[r²SCAN, from the optical spectrum] Al4GaMg [Cmcm]: Drude plasma frequency = 8.33 eV
[r²SCAN+rVV10] LiInSb4 [F222]: density ρ = 5.43 g cm⁻³, energy above the convex hull of competing phases = 44 meV/atom, cohesive energy = 2.75 eV/atom
[HSE06] Ba6Cu6Pb3S32Sb2Sn6Sr3 [R3]: average volume per atom = 26 Å³ per atom
[r²SCAN+rVV10] HfS4SnSr [Pnma]: calculated Eg (direct) = 0.60 eV
[r2SCAN] BHf2PtRh5 [P4/mmm]: E_f = -0.9 eV/atom
[r²SCAN+rVV10] Cd2GaS2Sb [Cmc2_1]: modulus of rigidity (G) = 22 GPa, Young's modulus of elasticity = 59 GPa
[r2SCAN] Se4Y3 [Cmmm]: modulus of rigidity (G) = 38 GPa, Young's modulus of elasticity = 94 GPa
[PBEsol] TiTa4N6 [P6322]: bulk modulus K = 301 GPa
[perturbation theory (r²SCAN)] KSSeTe2Tl3 [P2_1], temperature: 300, bands: hse06, carriers: electrons, doping: 19: electronic relative permittivity εel provided to AMSET = 10.8
[r2SCAN] As6Li7Mn4 [Pmm2]: bulk modulus K = 46 GPa
[vdW-DF3-opt2] As3Se2 [R-3m]: magnetization M = 0.0 Bohr magnetons per atom
[r²SCAN+rVV10] silver nitrate [R3c]: bulk modulus K = 41 GPa; vs expt.: AgNO3 (Pbca): bulk modulus = 28.8 GPa